{"compound": "ordered Cd₀.₅Mg₀.₅S₀.₅Se₀.₅", "space_group": "R3m", "system": "(11-20) surface, 6.2 Å slab", "method": "GGA-PBEsol", "surface energy [J/m2]": 0.48}
{"compound": "RhAl₃", "space_group": "P-6m2", "system": "(11-20) surface, 7.3 Å slab", "method": "MACE-MPA-0 (machine-learned potential)", "surface energy [J/m2]": 1.34}